According to PW91, Rb (Im-3m, no. 229) has a near-Fermi-level density of states (DOS, window half-width ≈ 0.2 eV) of 0.906 states/eV per atom and an average Fermi velocity of 7.287 10⁵ m/s. At the DFT-PBEsol level, Co (Fd-3m, no. 227) shows a net magnetization of 1.72 Bohr magnetons per atom. In the lab, Co (α) shows a saturation moment per atom of 1.71 μB. According to DFT-PBEsol, AgInFe2Te4 (I-42m, no. 121) (-1.5% biaxial strain in the (001) plane) has a net magnetization of 0.00 Bohr magnetons per atom. According to PET-OMat-S (machine-learned potential), ordered Ta0.5Nb0.5C (P-6m2, no. 187) has a ΔEf of -0.18 eV atom⁻¹. At the DFT (r2SCAN) level, rutile ZnF2 (P42/mnm) (+2.25% shear strain between [001] and [100]) shows a strain energy Es of 0.687 meV atom⁻¹ and a shear stress of 0.850 GPa. At the AM05 level, TlAuSnF6 (P3m1) shows a direction-averaged hole mass mh (harmonic mean) of 5.138 m0. According to DFT-PBEsol, GaAl2Sb3 (Imm2) (+0.75% uniaxial strain along [010]) has an electron effective mass m* of 0.15 m0. At the DFT-PBE level, Pt3NiGe2Si2 (Pm, no. 6) shows a V/N of 15.4 Å^3/atom. At the DFT-PBE level, CoNiB2 (P21/m, no. 11) (-1.6% uniaxial strain along [001]) (remark: doubtful: the average over energy may be far from the value at the Fermi level itself, and can even change the other way) shows a near-Fermi-level density of states (DOS, window half-width ≈ 0.2 eV) of 0.459 states/eV per atom. At the DFT-PBEsol level, HfNb2MoN4 (P2/m, no. 10) shows a shortest Nb nearest-neighbour distance of 2.211 Å and a distance from Nb to its farthest first-shell neighbor of 2.226 Å. At the Tersoff (force field) level, ordered Ge0.125Si0.875 (P-43m, no. 215) (-1.5% biaxial strain in the (001) plane) shows a strain energy Es of 4.348 meV atom⁻¹ and an average in-plane stress (tensile positive) of -2.249 GPa. At the DFT-PBEsol level, Si2GeO6 (C2, no. 5) shows a theoretical lowest direct band-gap energy E_dir of 4.845 eV. At the DFT (r2SCAN) level, NbFeSb half-Heusler shows a V/N of 17.4 Å^3/atom. At the DFT-PBEsol level, BaPbCl6 (R-3m) (remark: without LO-TO splitting) shows an ω_max(Γ) of 269 cm^-1. At the DFT-PBE level, ScAl2N3 (Cmc21, no. 36) shows a static dielectric constant κ of 11.8. According to GW (G0W0@PBE), cubic SrTiO3 (Pm-3m, no. 221) has a theoretical lowest direct band-gap energy E_dir of 3.552 eV. When it is measured, the smallest direct gap is 3.75 eV (cubic perovskite, Γ-Γ). At the PET-OMat-S (machine-learned potential) level, ordered Ge0.5Sn2.5N4 (I-4, no. 82) shows a wavenumber of the lowest-lying optical phonon at the Brillouin zone centre (negative if imaginary) of 79.41 cm^-1. According to DFT (r2SCAN), TlCuMnN2 (P-4m2, no. 115) has a near-Fermi-level density of states (DOS, window half-width ≈ 0.2 eV) of 0.346 states/eV per atom, a spin polarization near EF of 46.59 % and a largest local spin magnetic moment μ_spin of 3.029 μB. At the DFT (r2SCAN) level, SnC2O6 (C222, no. 21) (remark: doubtful: it includes the strain energy of another functional's geometry) shows a ΔEf of -0.91 eV atom⁻¹. According to PBE+D3(BJ), ordered Hf0.2Ti0.8Se2 (P-3m1, no. 164) (+0.8% biaxial strain in the (0001) plane) has a strain energy Es of 0.844 meV atom⁻¹ and an average in-plane stress (tensile positive) of 1.071 GPa. According to MACE-MPA-0 (machine-learned potential), W2MoCrC4 (Pmm2, no. 25) (remark: without LO-TO splitting) has an ω_max(Γ) of 638 cm^-1. According to RPBE, TaMoN2 (Pmm2, no. 25) has a ΔEf of -0.57 eV atom⁻¹. At the DFT-PBE level, Al3P2As (Imm2) (+2.4% biaxial strain in the (001) plane) shows a V/N of 22.3 Å^3/atom. According to DFT-PBE, Al5InGa2Sb2As6 (Pm, no. 6) (-2% uniaxial strain along [010]) has an electron effective mass m* of 0.07 m0.